{"formula": "amorphous Al2O3 film surface with an areal OH density of 7.2/nm²", "case": "reaction [C11H19O2]* + MoO2Cl2 → Cl* + [C11H19O2]MoO2Cl* at a full inhibitor layer of 2,2,6,6-tetramethyl-3,5-heptanedione (enol) (bound by Hthd + OH* → C11H19O2* + H2O; 1.8 per nm²), less one molecule per cell,, surface cell area 1.11 nm²", "xc": "rev-vdW-DF2//r2SCAN+rVV10", "remark": "not checked against measurements; in the adsorbed product the ligand only bridges to the surface; one patch of a glass that a learned potential made; the slab has a lower form", "reaction energy with the products still adsorbed, referenced to the separated reactants [eV]": -0.85}